A freestanding nanowire (growth direction [110], diameter 1.52 nm) of gold in #225 (30 atoms per repeat) was studied in PBEsol on rescaled r2SCAN geometries (remark: not checked against measurements), where its excess energy over the bulk crystal (0 K) equals 0.324 eV/atom and its excess energy per nominal surface area (0 K) equals 1.14 J/m².
A suspended (100)-oriented film, 1.73 nm in thickness, of iridium in #225 (9 atomic layers) was studied in PBEsol on rescaled r2SCAN geometries (remark: not checked against measurements), where its excess energy over the bulk crystal (0 K) equals 0.334 eV/atom and its excess energy per nominal surface area (0 K) equals 3.28 J/m².
A suspended (100)-oriented film, 3.93 nm in thickness, of copper in #225 (22 atomic layers) was studied in DFT-r2SCAN (remark: not checked against measurements), where its excess energy over the bulk crystal (0 K) equals 0.062 eV/atom and its excess energy per nominal surface area (0 K) equals 1.70 J/m².
Within RPBE on rescaled r2SCAN geometries, a freestanding nanowire (growth direction [111], diameter 0.42 nm) of nickel monoaluminide in #221 (6 atoms per repeat, as Al3Ni3) (remark: not checked against measurements) is found to have an excess energy over the bulk crystal (0 K) of 1.304 eV/atom and an excess energy per nominal surface area (0 K) of 1.83 J/m².
Within RPBE on rescaled r2SCAN geometries, a free-standing 1.12 nm thick (111) film of RuAl in Pm-3m (13 atomic layers, both faces Al-terminated) (remark: not checked against measurements) is found to have an excess energy over the bulk crystal (0 K, surplus atoms referred to Al metal) of 0.258 eV/atom and an excess energy per nominal surface area (0 K, surplus atoms referred to Al metal) of 1.70 J/m².
A suspended (100)-oriented film, 1.48 nm in thickness, of titanium(III) nitride in #225 (7 atomic layers) was studied in PBEsol on rescaled r2SCAN geometries (remark: not checked against measurements), where its excess energy over the bulk crystal (0 K) equals 0.120 eV/atom and its excess energy per nominal surface area (0 K) equals 1.52 J/m².
Within PBEsol on rescaled r2SCAN geometries, a suspended (001)-oriented film, 1.7 nm in thickness, of titanium disilicide in #70 (with a the shortest axis and c the longest, 8 atomic layers) (remark: not checked against measurements) is found to have an excess energy over the bulk crystal (0 K) of 0.217 eV/atom and an excess energy per nominal surface area (0 K) of 2.14 J/m².
Within PBEsol on rescaled r2SCAN geometries, a suspended (001)-oriented film, 3.06 nm in thickness, of nickel monosilicide in #62 (44 atomic layers, both faces Si-terminated and cut 0.59 Å above the next Ni layer) (remark: not checked against measurements) is found to have an excess energy over the bulk crystal (0 K) of 0.104 eV/atom and an excess energy per nominal surface area (0 K) of 2.16 J/m².
Within RPBE on rescaled r2SCAN geometries, a free-standing 0.49 nm diameter [110] nanowire of RhAl in Pm-3m (6 atoms per repeat, as Al3Rh3) (remark: not checked against measurements) is found to have an excess energy over the bulk crystal (0 K) of 1.469 eV/atom and an excess energy per nominal surface area (0 K) of 2.12 J/m².
Within RPBE on rescaled r2SCAN geometries, a freestanding nanowire (growth direction [10-10], diameter 0.86 nm) of elemental ruthenium in #194 (20 atoms per repeat) (remark: not checked against measurements) is found to have an excess energy over the bulk crystal (0 K) of 1.194 eV/atom and an excess energy per nominal surface area (0 K) of 2.97 J/m².
Within PBEsol on rescaled r2SCAN geometries, a free-standing 1.51 nm thick (0001) film of Os in P63/mmc (7 atomic layers) (remark: not checked against measurements) is found to have an excess energy over the bulk crystal (0 K) of 0.389 eV/atom and an excess energy per nominal surface area (0 K) of 3.37 J/m².
Within RPBE on rescaled r2SCAN geometries, a freestanding nanowire (growth direction [10-10], diameter 0.46 nm) of tantalum(III) nitride in #187 (8 atoms per repeat, as Ta4N4) (remark: not checked against measurements; partly reconstructed from the ideal cut) is found to have an excess energy over the bulk crystal (0 K) of 1.347 eV/atom and an excess energy per nominal surface area (0 K) of 2.29 J/m².
A suspended (100)-oriented film, 1.2 nm in thickness, of aluminium in #225 (6 atomic layers) was studied in PBEsol on rescaled r2SCAN geometries (remark: not checked against measurements), where its excess energy over the bulk crystal (0 K) equals 0.181 eV/atom and its excess energy per nominal surface area (0 K) equals 1.08 J/m².
A freestanding nanowire (growth direction [111], diameter 1.18 nm) of PtAl in #198 (64 atoms per repeat, as Al32Pt32) was studied in RPBE on rescaled r2SCAN geometries (remark: not checked against measurements), where its excess energy over the bulk crystal (0 K) equals 0.530 eV/atom and its excess energy per nominal surface area (0 K) equals 1.69 J/m².
Within r2SCAN on rescaled PBEsol geometries, a freestanding nanowire (growth direction [10-10], diameter 0.43 nm) of cobalt metal in #194 (6 atoms per repeat) (remark: not checked against measurements) is found to have an excess energy over the bulk crystal (0 K) of 1.695 eV/atom and an excess energy per nominal surface area (0 K) of 2.78 J/m².
A suspended (110)-oriented film, 1.84 nm in thickness, of copper dialuminide in #140 (17 atomic layers, both faces Al-terminated and cut 1.35 Å above the next Al layer) was studied in DFT-r2SCAN (remark: not checked against measurements), where its excess energy over the bulk crystal (0 K, surplus atoms referred to Al metal) equals 0.111 eV/atom and its excess energy per nominal surface area (0 K, surplus atoms referred to Al metal) equals 1.13 J/m².
Within PBEsol on rescaled r2SCAN geometries, a freestanding nanowire (growth direction [100], diameter 0.99 nm) of niobium monophosphide in #109 (16 atoms per repeat, as Nb8P8) (remark: not checked against measurements) is found to have an excess energy over the bulk crystal (0 K) of 0.983 eV/atom and an excess energy per nominal surface area (0 K) of 2.46 J/m².
A suspended (111)-oriented film, 0.73 nm in thickness, of cobalt monoaluminide in #221 (9 atomic layers, both faces Al-terminated) was studied in RPBE on rescaled PBEsol geometries (remark: not checked against measurements), where its excess energy over the bulk crystal (0 K, surplus atoms referred to Al metal) equals 0.331 eV/atom and its excess energy per nominal surface area (0 K, surplus atoms referred to Al metal) equals 1.67 J/m².
Within DFT-r2SCAN, a freestanding nanowire (growth direction [110], diameter 0.55 nm) of cobalt monosilicide in #198 (14 atoms per repeat, as Co7Si7) (remark: not checked against measurements; partly reconstructed from the ideal cut; magnetic here, unlike the bulk, perhaps spuriously) is found to have an excess energy over the bulk crystal (0 K) of 1.202 eV/atom and an excess energy per nominal surface area (0 K) of 2.52 J/m².
Within PBEsol on rescaled r2SCAN geometries, a freestanding nanowire (growth direction [111], diameter 0.98 nm) of metallic silver in #225 (31 atoms per repeat) (remark: not checked against measurements) is found to have an excess energy over the bulk crystal (0 K) of 0.541 eV/atom and an excess energy per nominal surface area (0 K) of 1.26 J/m².
Within PBEsol on rescaled r2SCAN geometries, a freestanding nanowire (growth direction [0001], diameter 0.48 nm) of molybdenum monophosphide in #187 (4 atoms per repeat, as Mo2P2) (remark: not checked against measurements; partly reconstructed from the ideal cut) is found to have an excess energy over the bulk crystal (0 K) of 1.773 eV/atom and an excess energy per nominal surface area (0 K) of 2.40 J/m².
A freestanding nanowire (growth direction [100], diameter 0.46 nm) of scandium trialuminide in #221 (4 atoms per repeat, as Al3Sc) was studied in DFT-r2SCAN (remark: not checked against measurements; magnetic here, unlike the bulk, perhaps spuriously), where its excess energy over the bulk crystal (0 K) equals 1.683 eV/atom and its excess energy per nominal surface area (0 K) equals 1.82 J/m².
A freestanding nanowire (growth direction [100], diameter 0.46 nm) of tungsten silicide in #139 (4 atoms per repeat, as W2Si2) was studied in DFT-r2SCAN (remark: not checked against measurements; the relaxation wasn't fully converged; magnetic here, unlike the bulk, perhaps spuriously), where its excess energy over the bulk crystal (0 K, surplus atoms referred to W metal) equals 2.059 eV/atom and its excess energy per nominal surface area (0 K, surplus atoms referred to W metal) equals 2.83 J/m².
A suspended (100)-oriented film, 0.95 nm in thickness, of molybdenum in #229 (6 atomic layers) was studied in RPBE on rescaled r2SCAN geometries (remark: not checked against measurements), where its excess energy over the bulk crystal (0 K) equals 0.625 eV/atom and its excess energy per nominal surface area (0 K) equals 2.98 J/m².
A suspended (110)-oriented film, 0.67 nm in thickness, of wolfram in #229 (3 atomic layers) was studied in PBEsol on rescaled r2SCAN geometries (remark: not checked against measurements), where its excess energy over the bulk crystal (0 K) equals 1.075 eV/atom and its excess energy per nominal surface area (0 K) equals 3.67 J/m².
Within DFT-r2SCAN, a freestanding nanowire (growth direction [111], diameter 1.73 nm) of columbium in #229 (37 atoms per repeat) (remark: not checked against measurements; magnetic here, unlike the bulk, perhaps spuriously) is found to have an excess energy over the bulk crystal (0 K) of 0.605 eV/atom and an excess energy per nominal surface area (0 K) of 2.29 J/m².
A free-standing 4.97 nm thick (0001) film of WC in P-6m2 (35 atomic layers, both faces W-terminated) was studied in PBEsol on rescaled r2SCAN geometries (remark: not checked against measurements), where its excess energy over the bulk crystal (0 K, surplus atoms referred to W metal) equals 0.094 eV/atom and its excess energy per nominal surface area (0 K, surplus atoms referred to W metal) equals 3.63 J/m².
Within RPBE on rescaled r2SCAN geometries, a suspended (010)-oriented film, 0.31 nm in thickness, of rhodium monosilicide in #62 (2 atomic layers) (remark: not checked against measurements) is found to have an excess energy over the bulk crystal (0 K) of 0.733 eV/atom and an excess energy per nominal surface area (0 K) of 1.30 J/m².
Within PBEsol on rescaled r2SCAN geometries, a free-standing 0.61 nm diameter [100] nanowire of NiSi2 in Fm-3m (12 atoms per repeat, as Ni4Si8) (remark: not checked against measurements; partly reconstructed from the ideal cut; run without spin, though it may be magnetic) is found to have an excess energy over the bulk crystal (0 K) of 0.912 eV/atom and an excess energy per nominal surface area (0 K) of 1.70 J/m².
A suspended (110)-oriented film, 1.06 nm in thickness, of IrAl in #221 (5 atomic layers) was studied in PBEsol on rescaled r2SCAN geometries (remark: not checked against measurements), where its excess energy over the bulk crystal (0 K) equals 0.334 eV/atom and its excess energy per nominal surface area (0 K) equals 2.12 J/m².
A freestanding nanowire (growth direction [110], diameter 1.95 nm) of platinum in #225 (55 atoms per repeat) was studied in DFT-PBEsol (remark: not checked against measurements), where its excess energy over the bulk crystal (0 K) equals 0.401 eV/atom and its excess energy per nominal surface area (0 K) equals 2.08 J/m².